formula  space group  case  method  computed smallest direct gap [eV]
Na3Cl2Br  P-6m2  +3% biaxial strain in the (0001) plane, other dimensions held  HSE06+D3(BJ)  5.168